Simulation summary

compound  theory  conduction-band density-of-states effective mass [m_e]  effective density of states in the conduction band at room temperature [cm⁻³]  energy separation to the next conduction band of the same spin [eV]  energy offset to the CBM of the other spin channel [eV]  hole mass [m_e]  valence band DOS mass [m_e]
zircon-type EuVO4  DFT-r2SCAN  11  9.5e+20  0.00  2.66  6.5  6.2